1. hydrogen-free a-SiOC containing 9 at.% carbon (Si42C10O64 cell), one H2 molecule, one amorphous cell, at its Si7O7 ring bottleneck, nearest atom 2.3 Å from the center in the gas-free matrix, minimum penetrant–matrix distance H–O 2.21 Å: r²SCAN+rVV10 (remark: not checked against measurements; the glass is a bond-switching model) bottleneck energy of the easiest permeation path through the glass, relative to the permeant in vacuum 0.20 eV, diffusion activation energy E_D (maximum along the most favourable pathway through the glass, measured from the most stable site) 0.34 eV, ZPE-corrected minus uncorrected permeation barrier 0.12 eV
2. amorphous GeS2, one He atom, at one cell's bottleneck, centred 2.38 Å from the nearest atom of the undisturbed glass, closest contact He to S 2.63 Å: PBE0-D3(BJ) on r²SCAN+rVV10 geometries (remark: not checked against measurements; a learned potential made the glass; a lower path may be missing) bottleneck energy of the easiest permeation path through the glass, relative to the permeant in vacuum 0.20 eV, diffusion activation energy E_D (maximum along the most favourable pathway through the glass, measured from the most stable site) 0.21 eV